HSE06 ΔSCF on r²SCAN geometries run on amorphous In-Ga-Zn oxide (In:Ga:Zn = 1:1:2), metal with a share of the trapped electrons at interstitial H (charge -1; with two electrons trapped on metals) (remark: not checked against measurements; a learned potential made the glass; without the cell's charged background, about 0.2 eV higher per unit of positive charge; some sites may ionize in a larger cell; most sites include a lasting rearrangement of the glass; most sites are probably less stable than at charge +1) finished: ΔEB(Zn 2p) relative to the Zn average in the defect-free film (mean of 11 sites where the atom is Zn) = -0.05 eV, lowest Zn 2p chemical shift from the mean zinc binding energy in the defect-free film (11 sites where the atom is zinc) = -0.61 eV, Zn 2p core-level binding energy shift relative to the Zn average in the defect-free film (maximum over 11 sites where the atom is Zn) = 0.35 eV
r2SCAN run on N dangling bond (backed by two Si) with added H near the interface of Si3N4 on the polar faces of GaN, GaN(0001)/a-Si3N4, Ga face, interface 1, distance 3.3 Å into a-Si3N4 (remark: one site in one model; shallow levels aren't counted; a lower structure may be missing; a form with H as a separate proton is probably lower) finished: charge state stable throughout the band gap of GaN = 0.00 e
DD-PBE0 on HSE06 geometries run on corundum (Al2O3), Mo-on-Al substitution (Mo_Al), charge 0, spin 3/2, about C3 symmetry, nucleus: O with 3 Al at 1.82 to 1.97 Å and 1 Mo at 2.03 Å, 2.03 Å from the atom with the most spin, mean of 3 alike finished: isotropic part of the ¹⁷O hyperfine tensor = -0.46 MHz, anisotropic ¹⁷O hyperfine coupling constant b (A∥ = a + 2b) = 2.07 MHz, e²qQ/h for ¹⁷O = 2.19 MHz, local spin population from Voronoi analysis = 0.101 electrons
r²SCAN molecular dynamics run on Si(100)-(2×1), with one F on each dimer atom, one impact of a neutral 75 eV Ar atom, incident along the normal, on a line that passes 1.31 Å from Si 2.5 Å below the top and 0.63 Å from Si 3.9 Å below the top, slab at 0 K, depths below the host's highest atom, negative above it (remark: one trajectory, not a mean) finished: potential energy change at 21.3 fs = 2.12 eV, potential energy change at 24.8 fs = 4.65 eV, potential energy change at 39.1 fs = 32.95 eV, potential energy change at 44.2 fs = 18.37 eV, potential energy change at 208.9 fs = 23.98 eV, potential energy change at 349.6 fs = 20.55 eV
r²SCAN+rVV10 run on SiO2(0001) α-quartz surface bearing 9.7 F atoms per square nanometre, after each of 2.8 O atoms per square nanometre was swapped for 2 F atoms, reaction O(surface) + 2 HF(g) → 2 F(surface) + H2O(g), A = 1.44 nm² per surface cell (remark: not checked against measurements) finished: cumulative average reaction energy up to this coverage, starting from zero = -0.83 eV, mean reaction energy between 2.1 nm⁻² and this coverage = -0.87 eV
r²SCAN+rVV10 run on InGaZnO4 (amorphous), reaction In-O + NH3 → In-NH2 + H-O of one molecule with one In-O bond, one reaction site selected for a low transition state, bond length 2.12 Å, 6 O on the attacked In, 1 Zn and 2 In on the leaving O, angles to that bond at O of 116° and 138° (remark: barely checked against measurements; a learned potential made the glass; other bonds change too; probably about 0.2 eV too low, to judge by coupled cluster on molecules; the search is unsure in glasses with a metal; includes the molecule's move from another atom, where it may react more easily) finished: ΔE‡ relative to the molecule's lowest minimum beside the bond = 0.42 eV
r2SCAN run on amorphous InGaZnO_x (In/Ga/Zn molar ratio 2/1/2), O atom (bonded to 3 In and 1 Zn; 2.71 Å from the defect) at an O vacancy holding two H (charge 0; as two H on metals; the missing O was bonded to 3 In and 1 Zn; nearest metals In at 2.0 Å, Zn at 2.1 Å, In at 2.2 Å, In at 2.3 Å and Zn at 3.6 Å) (remark: such values missed their lab check; a learned potential made the glass) finished: ¹⁷O C_Q = -2.49 MHz, EFG tensor asymmetry = 0.20
TASK on r²SCAN geometries run on GaAlAs2 (P-4m2) with Se on 3.12% of the As sites (6.8×10²⁰ cm⁻³), ordered alloy, periodic array of neutral dopants, at the undoped r2SCAN lattice, no spin-orbit coupling (remark: not checked against measurements) finished: energy of the Γ valley above the CBM (undoped) = 0.160 eV, dopant-induced change in the offset of the zone-center conduction valley from the band edge = -0.002 eV, Γ→M conduction valley energy at fraction 0.94 relative to the conduction band edge (undoped host) = 0.352 eV, variation with doping of Ec − E_CBM for the valley at 0.94 of the way from Γ to M = 0.020 eV
rev-vdW-DF2 run on bare Ti(0001), ordered monolayer of the thiol C18H38S (R-SH → RS* + ½ H2, R = octadecyl), 3.85 molecules per nm², 2 per cell (remark: this kind of calculation missed its lab check; r2SCAN+rVV10's magnetism here may be an artefact; without spin, though the layer may be magnetic) finished: monolayer thickness (top atom of the uncoated surface to top atom of the molecules, excluding H) = 16.9 angstrom
r2SCAN run on Mg atom occupying an Zr site in amorphous Ni50Zr50, mean value over the sites sampled (remark: a learned potential made the glass) finished: Mg Bader charge = 1.50 e, Bader atomic volume of Mg = 6.0 Å3, Mg magnetic moment = 0 μB, minimum interatomic distance to Mg = 2.58 angstrom
DD-r²SCAN run on rhombohedral perovskite AlLaO3, pair made of a vacant La site and a N-on-O substitution (Va_La–N_O), lowest-energy structure taken separately for each charge (remark: rough, as the host's stress is far from linear; the supercell may bias an open shell's anisotropy; not checked against measurements) finished: change in formation energy per unit tensile biaxial strain in the (001) plane for charge state +1 with the Fermi level at the valence band maximum = -50 meV/%, strain derivative of the defect formation energy for uniaxial stress along [100] (tensile strain positive), charge state +1, EF at the VBM, minimum over defect orientations = -90 meV/%, strain coefficient of the formation energy (tension positive) for uniaxial loading along [100] with free lateral relaxation, most positive over orientations, charge +1, Fermi level at EV = 30 meV/%
harmonic transition-state theory on optB88-vdW//rev-vdW-DF2 run on (CH3)3CNH2(a) → CH3C(CH2)(CH3)NH2(a) + H(a) on Ru(0001) precovered with 1.3 hexafluoroacetylacetonato ligands/nm², 1.59 nm² cell, hfac: hexafluoroacetylacetonate (remark: the same calculation in rev-vdW-DF2 missed its lab check on clean surfaces' barriers; may be too fast, as any rise to the separated fragments isn't counted) finished: log10 of the forward rate coefficient in s⁻¹ at 200 °C = 7.5, log10 of the forward rate coefficient in s⁻¹ at 300 °C = 8.4, log10 of the forward rate coefficient in s⁻¹ at 400 °C = 9.1
HSE06 run on cubic Y2O3 [Ia-3], Fe-on-Y substitution (Fe_Y), charge -2, spin 3/2, on the Y site with 6 O at a mean 2.28 Å, about C1 symmetry, nucleus: Fe with 3 O at 1.96 to 2.14 Å, part of the defect and with the most spin (remark: transition-metal guests' couplings missed their lab check; the orbital term is left out, and may be large) finished: isotropic ⁵⁷Fe hyperfine coupling constant A_iso = -36.5 MHz, axial component T of the ⁵⁷Fe hyperfine tensor (A∥ = a_iso + 2T) = 6.57 MHz
rev-vdW-DF2 run on adsorbed CO on the mixed Ru/Si-terminated (110) surface of CsCl-type RuSi with a precoverage of 12.3 O atoms per nm², lateral cell area: 0.97 nm² (remark: this method missed its lab check on clean surfaces; the surface itself rearranges; the layer rearranges into a lower form than its reference; the search may have missed a lower arrangement of the layer; may include a further rebuilding of the surface) finished: adsorption energy, with more negative values meaning stronger binding = -0.91 eV, change in adsorbate binding energy from the clean surface (positive = weakened, negative = strengthened) = 0.86 eV
r²SCAN+rVV10 run on clean monoclinic HfO2(001) surface, surface Hf atom (bonded to 5 O, and to Cl of the adsorbate; 0.9 Å below the adsorbate-free surface's top heavy atom) beside intact adsorbed TaCl5, θ = 0.95 nm⁻² (remark: the surface is metastable, as it has a lower form; at best metastable, as a reacted form is lower) finished: min. Hf-O bond distance = 1.98 angstrom, maximum Hf–O bond length = 2.28 angstrom, distance from surface Hf to the bonded Cl atom of the adsorbate = 2.80 angstrom
PBEsol on r²SCAN geometries run on hexagonal NbSi2 [P6_222], Au-on-Nb substitution (Au_Nb), Δμi ≤ 0 and vacancy E_f ≥ 0 as the only bounds on the rich limits, no limits from other compounds (remark: not checked against measurements) finished: solution energy of Au under Nb-rich conditions, relative to bulk Au = 3.36 eV, solution energy of Au under Si-rich conditions, relative to bulk Au = 1.39 eV
HSE06 run on c-In2O3, As-on-O substitution (As_O) finished: r_min(As–O), charge state q = +7 = 1.72 angstrom, magnitude of the As displacement from its lattice site for defect charge +7 = 1.76 angstrom
ωB97X-D3(BJ) run on activated complex in the gas-phase protolytic reaction between SiF3I and HI that yields SiF2I2 and HF, via the spin-singlet route finished: breaking Si–F bond length = 1.86 angstrom, Mayer bond order (MBO) of the Si–F bond being broken = 0.60, breaking H–I bond length = 2.01 angstrom, Mayer bond order (MBO) of the H–I bond being broken = 0.38, forming Si–I bond length = 2.71 angstrom, MBO(Si···I) for the bond being formed = 0.75
rev-vdW-DF2 run on reaction Cu(C2H5)* + H* → Cu* + C2H6* on Al/Cu-terminated θ-CuAl2(101) (remark: this method puts whole depositions too far uphill) finished: reaction energy relative to isolated adsorbed species, without coadsorbate interactions = -0.45 eV
r2SCAN run on amorphous In-Ga-Zn oxide (In:Ga:Zn = 1:3:2), O atom (neighbours Ga at 1.78 Å (which has 3 O), Zn at 2.01 Å (5 O), In at 2.12 Å (5 O); 2.69 Å from the defect) at an O vacancy holding one H (charge +1; as H on metal; the missing O was bonded to 2 Ga and 1 Zn; nearest metals Ga at 1.8 Å, Ga at 1.9 Å, Zn at 2.2 Å, Ga at 2.9 Å and Zn at 3.4 Å) (remark: not checked against measurements; a learned potential made the glass; without the cell's charged background, about 0.2 eV higher per unit of positive charge; with the core hole its sign may differ) finished: ΔEB(O 1s, initial state) with respect to the pristine-film O average = 0.14 eV, initial-state O 1s core-level binding energy shift relative to the same atom in the defect-free structure = -0.59 eV
LAK on r²SCAN geometries run on amorphous In-Ga oxide (In:Ga = 1:5), Ga atom (bonded to 5 O at 1.87 to 2.04 Å), defect-free, quenched sample 8 (remark: such values missed their lab check; a learned potential made the glass) finished: ⁷¹Ga quadrupole coupling C_Q (eQV_zz/h) = 9.2 MHz
HISS run on 2H-WS2 [P63/mmc], interstitial H, net spin 0 μB at charge +1 and 1 μB at charge 0, in a metastable form at charge +1 (remark: such values missed their lab check) finished: lattice relaxation energy in charge state +1, starting from the relaxed structure of charge state 0 = 0.79 eV
PBEsol on HSE06 geometries run on amorphous SiO2 with an amorphous HfO2 overlayer, interstitial H (charge -1; 2.3 Å into the amorphous SiO2 from the interface; nearest its centre are H at 0.0 Å, Si at 1.5 Å and O at 2.4 Å) in a stack (remark: atoms' shifts narrowly missed their lab check; one small model of the interface) finished: O 1s ΔBE due to the defect (initial state, single atom, r = 2.7 Å from the defect centre) = -0.48 eV, O 1s ΔBE due to the defect (initial state, single atom, r = 2.8 Å from the defect centre) = -0.24 eV
HSE06 ΔSCF run on SiO2/Si0.75Ge0.25(001) strained to Si, O atom (bonded to 2 Si at 1.64 to 1.66 Å with an angle of 161°; 2.6 Å from the defect's centre; 2.9 Å into the amorphous SiO2 from the interface) at an O vacancy (charge 0; 2.2 Å into the amorphous SiO2 from the interface) in a stack (remark: atoms' shifts narrowly missed their lab check; one small model of the interface; the alloy is an ordered stand-in) finished: O 1s CLS vs. mean BE inside defect-free a-SiO2 = -0.23 eV
r2SCAN run on regular Si-Si bond with added H and F near the interface of SiO2 on Si(001) (model 2), at a depth of 1.9 Å in the Si from interface 1 (remark: one site in one model; not checked against measurements) finished: Eb (>0 bound, free-atom H and F reference), q = 0 conserved = 7.41 eV, binding energy (positive if bound) relative to a free H atom and a free F atom (Fermi level at the VBM of Si) = 7.41 eV, binding energy (positive if bound) relative to a free H atom and a free F atom (Fermi level at mid-gap of Si) = 7.41 eV, binding energy (positive if bound) relative to a free H atom and a free F atom (Fermi level at the CBM of Si) = 7.41 eV
PW6B95-D3(BJ)//ωB97X-D3(BJ) run on protonolysis reaction Sn(CH3)2(NH2)2(g) + NH3(g) → Sn(CH3)(NH2)3(g) + CH4(g) finished: reaction enthalpy ΔHr (298 K) = -25.0 kJ/mol
r²SCAN+rVV10//rev-vdW-DF2 run on NH2 adsorbed on Al/Cu-terminated η2-CuAl(001) (axes b < c < a) (remark: the same calculation in rev-vdW-DF2 missed its lab check) finished: formation energy (reference species: NH3(g), H2(g)) = -1.25 eV
rev-vdW-DF2 run on reaction Ti(CH3CH(CH3)O)4* → Ti(CH3CH(CH3)O)3(CH3C(CH3)O)* + H* on Si-terminated C54-TiSi2(111) precovered with 13.2 H per nm², lateral cell area: 1.82 nm² (remark: the layer has a lower arrangement that the search missed; the surface itself rearranges; the layer rearranges into a higher form than its reference, and a lower one may exist; the search may have missed a lower arrangement of the layer; may include a further rebuilding of the surface) finished: length of the breaking C-H bond in the transition state = 2.05 angstrom, magnitude of the imaginary frequency at the transition state in the rigid-slab approximation = 286 1/cm, net adsorbate charge at the transition state from Bader analysis = -1.03 e, ZPE correction to the forward barrier = -0.24 eV
LC-ωPBE-D3(BJ)/SMD//B3LYP-D4 run on NH4⁺-assisted cleavage by F⁻ of the Ge–Si bond in a GeH2(OH)-SiH3 cluster representing SiGe in water, associative reaction path, 1 M etchant as a preformed complex, 3 added explicit waters (remark: this method missed its lab check; the change with temperature is unreliable; ωB97M-V's barriers for Ge and SiGe are far above those from measured etch rates) finished: base-10 logarithm of the per-bond Eyring rate in s⁻¹ at 80 °C and a pre-associated etchant concentration of 1 mol L⁻¹ = -11.0
PBEsol on r²SCAN geometries run on reconstructed clean β-Si3N4(0001), one impact of a neutral 35 eV Ar atom, perpendicular impact, aimed 1.78 Å laterally from a N atom 0.8 Å beneath the top and 0.46 Å from a Si atom 1.9 Å beneath the top, 0 K slab, at the instant of greatest force on the projectile (remark: not checked against measurements; one trajectory, not a mean) finished: potential energy referenced to the undisturbed surface and a distant projectile = 18.25 eV
rev-vdW-DF2 run on reaction AlH(Me-amd)* → AlH* + Me-amd* on Al-terminated Ni2Al3(10-11), Me-amd: N,N'-dimethylacetamidinate finished: length of the breaking Al-N bond in the transition state = 2.63 angstrom, magnitude of the imaginary frequency at the transition state in the rigid-slab approximation = 106 1/cm, ZPE correction to the forward barrier = 0.00 eV
DD-PBE0 on r²SCAN geometries run on Sb atom dissolved interstitially in amorphous SiBCN with 8% H content, averaged over cells with only the lowest-energy site of each counted (remark: not checked against measurements; the glass is a bond-switching model; the guest binds to a flaw of the glass in some cells; charge or spin leaves the guest in some cells; an electronic state is unsure) finished: transition level ε(+1/+3) measured from the VBM = 1.53 eV, transition level ε(-1/0) measured from the VBM = 2.68 eV